Simulation summary

Calculations on the Nb_Hf–Lu_Hf pair in m-HfO2 (charge +1, spin 1/2, about C1 symmetry, nucleus: Nb with 7 O at 1.89 to 2.25 Å, part of the defect, 3.7 Å from the atom with the most spin) with HSE06 (remark: transition-metal guests' couplings missed their lab check) yield an A_iso(⁹³Nb) of -1.92 MHz and a dipolar ⁹³Nb hyperfine coupling T (A∥ = A_iso + 2T) of 0.36 MHz.
Calculations on Nb on Zr's site next to Sc on Zr's site in monoclinic ZrO2 (P21/c) (charge -1, spin 1/2, about C1 symmetry, nucleus: Nb with 7 O at 1.96 to 2.31 Å, part of the defect and with the most spin) with PBEsol on HSE06 geometries (remark: transition-metal guests' couplings missed their lab check; much of the isotropic part may be the PAW potential's error; the PAW potential put a test molecule's isotropic part far off; the orbital term is left out, and may be large) yield an A_iso(⁹³Nb) of -119 MHz.